[PBE+D3(BJ)] Hf3SnS8 in P-3m1, No. 164, neutral H interstitial defect, relative to the pure elements, supercell of 36 atoms: formation energy = 0.7 eV